clean TiN(100), methoxytrimethylsilane adsorbed, 10 Pa gas pressure, 1.16 nm² cell
functional: transition-state theory on optB88-vdW//r²SCAN+rVV10
remark: not checked against measurements
log10 of the equilibrium fractional coverage by the intact molecule, ignoring reactions (250 °C): -5.6

β-Si3N4(0001) with 6.0 OH/nm² and 6.0 NH/nm², tricarbonyl(trimethylenemethane)ruthenium adsorbed on a full inhibitor layer of bis(dimethylamino)dimethylsilane (bound by SiMe2(NMe2)2 + H* → SiC4H12N* + C2H7N; 2.0 per nm²), less one molecule per cell,, 10 Pa gas pressure, 1.50 nm² cell
functional: transition-state theory on r²SCAN+rVV10
remark: not checked against measurements; the slab has a lower form; with estimated vibrations
log10 of the equilibrium fractional coverage by the intact molecule, ignoring reactions (250 °C): -7.8

bare Cu(100), HfCl4 adsorbed on a full inhibitor layer of aniline (bound by aniline → C6H6N* + ½ H2; 3.9 per nm²), less one molecule per cell,, 1.01 nm² cell, gas at 10 Pa
functional: transition-state theory on optB88-vdW//r²SCAN+rVV10
remark: not checked against measurements; the inhibitors move aside, over an unknown barrier; with estimated vibrations
log10 of the equilibrium fractional coverage by the intact molecule, ignoring reactions (250 °C): 0.0

W (110), bare, tetrakis(dimethylamido)hafnium adsorbed on a full inhibitor layer of pyridine (bound by pyridine → C5H4N* + ½ H2; 4.7 per nm²), 10 Pa gas pressure, 1.48 nm² cell
functional: transition-state theory on rev-vdW-DF2//r²SCAN+rVV10
remark: not checked against measurements; with estimated vibrations
log10 of the equilibrium fractional coverage by the intact molecule, ignoring reactions (250 °C): -10.5